DFT results

a Ge dangling bond (backed by three Ge) with P in place of the Ge near the interface of Al2O3 on Ge(001), 0.5 Å into the Ge from interface 2, the lower (001) face of Ge against Al2O3 / hybrid DFT (HSE06) (remark: one site in one model; shallow levels aren't counted) / charge state stable for all Fermi levels in the Ge band gap: 0.00 e
a Ge dangling bond (backed by three Ge) with added F near the interface of SiO2 on Ge(001), 0.7 Å into the Ge from interface 1 / DFT (r2SCAN) (remark: one site in one model; shallow levels aren't counted; a lower structure may be missing) / charge state stable for all Fermi levels in the Ge band gap: 0.00 e
a Ge dangling bond (backed by three Ge) with added H near the interface of nitrided GeO2 on Ge(001), 0.9 Å into the Ge from interface 1 / HISS (remark: one site in one model; shallow levels aren't counted; a lower structure may be missing) / charge state stable for all Fermi levels in the Ge band gap: 0.00 e
Ge dangling bond (backed by two Ge and one O) with added OH near the interface of HfO2 on Ge(001), 0.3 Å into the Ge from interface 2, the lower (001) face of Ge against HfO2 / hybrid DFT (HSE06) (remark: one site in one model; shallow levels aren't counted; a lower structure may be missing; the passivant also bonds to other atoms; includes a wider rearrangement of the stack) / charge state stable for all Fermi levels in the Ge band gap: 0.00 e